DFT results

lithium niobite(11-20) surface (R3m, #160), thickness t = 10.1 Å
functional: r2SCAN
electron affinity χ: 2.6 eV

NiBi2F8, neutral V_Bi defect in a sheet, 33-atom simulation cell
functional: r2SCAN+rVV10
remark: doubtful
electron affinity χ: 8.0 eV

InSbTe3 (Pnma, #62), freestanding sheet, N = 4 layers
functional: HISS
electron affinity χ: 4.3 eV

CdSiPAs(010) surface (Cc, #9), thickness t = 4.1 Å
functional: HSE06
electron affinity χ: 4.1 eV